{"compound": "intermetallic TiCuAl₄", "space_group": "I4/mmm, no. 139", "system": "Fe(Cu), 1 in 4", "method": "optB86b-vdW+SOC", "density of states within about 0.4 eV of the Fermi level [states/eV per atom]": 0.826, "net spin moment of the cell [μB]": 0.555, "largest spin moment on one atom [μB]": 0.601, "largest orbital moment on one atom, in size [μB]": 0.065}
{"compound": "ScAs₃S₆", "space_group": "P2₁/m, no. 11", "system": "Sb(As) (site 3 of 3), 1 in 12", "method": "rVV10", "substitution energy [eV]": -0.35}
{"compound": "Mg2RuPt9", "space_group": "P4/mmm", "system": "Ag substituting for Pt (site 3 of 4), 1 in 18", "method": "optB86b-vdW", "remark": "doubtful: it includes the strain energy of another functional's geometry", "substitution energy [eV]": 0.59}
{"compound": "InAsS₃", "system": "2D form", "method": "r²SCAN", "electron affinity [eV]": 4.74}
{"compound": "intermetallic MgNbCo₂(1 1 0) surface", "space_group": "Fm3̄m, no. 225", "system": "6.3 Å film", "method": "HSE", "density of states within about 0.2 eV of the Fermi level [states/eV per atom]": 0.461, "spin polarisation near the Fermi level [%]": -26.47, "largest spin moment on one atom [μB]": 1.775}
{"compound": "intermetallic Au₂Ag₇", "space_group": "P6̄2m, no. 189", "method": "PET-OMat-S (machine-learned potential)", "elastic constant C44 [GPa]": 11.86, "Poisson's ratio (Hill average)": 0.402, "longitudinal speed of sound in a polycrystal [km/s]": 3.235, "transverse speed of sound in a polycrystal [km/s]": 1.312, "elastic Debye temperature [K]": 168.8}
{"compound": "intermetallic La₂AuGa₇", "space_group": "P4̄m2, no. 115", "system": "Cᵢ[0], 30-atom cell", "method": "GGA-PBEsol", "density of states within about 0.4 eV of the Fermi level [states/eV per atom]": 0.311}
{"compound": "CaScSe2", "space_group": "P4/nmm", "method": "vdW-DF-cx", "density of states within about 0.2 eV of the Fermi level [states/eV per atom]": 0.366}
{"compound": "rutile-type silicon(IV) oxide(1 0 0) surface", "system": "6.3 Å film", "method": "revTPSS", "remark": "doubtful: it includes the strain energy of another functional's geometry", "surface energy [J/m²]": 1.28, "experiment": "SiO2 (phase not stated): mean surface energy = 0.3 J/m²"}
{"compound": "BeZn2SSe2", "space_group": "Imm2", "method": "GGA-PBEsol", "remark": "without LO-TO splitting", "highest zone-center phonon frequency [cm⁻¹]": 525}
{"compound": "Hf2S", "space_group": "P-3m1", "system": "(11-20) surface, 6.8 Å film", "method": "HSE", "remark": "doubtful: it includes the strain energy of another functional's geometry", "surface energy [J/m²]": 1.88}
{"compound": "Ca3Au9Sn2", "space_group": "C2/m", "system": "(001) surface, 13.4 Å film", "method": "GGA-PBEsol", "remark": "doubtful", "density of states within about 0.2 eV of the Fermi level [states/eV per atom]": 0.380}